AlN, pair made of aluminum-site hafnium and a nitrogen-site vacancy, charge -1, spin 1/2, about C1 symmetry, nucleus: Al with 4 N at 1.87 to 1.90 Å, 5.28 Å from the atom with the most spin by HSE06 -> ²⁷Al quadrupolar coupling constant 2.17 MHz, quadrupole asymmetry parameter 0.88, net spin within the atom's Voronoi cell 0.010 electrons, s-orbital spin population in the atom's PAW sphere 0.003 electrons, atomic p spin population ρ_p (PAW sphere) 0.004 electrons, integrated d spin density inside the atomic PAW sphere 0.001 electrons
alpha-Al2O3 [R-3c], aluminum-site beryllium, charge +2, spin 3/2, about C3 symmetry, nucleus: Al with 6 O at 1.85 to 1.97 Å, 1.92 Å from the atom with the most spin, mean of 3 alike by r2SCAN on HSE06 geometries (remark: the sign means little, as η is near 1) -> ²⁷Al quadrupolar coupling constant -2.77 MHz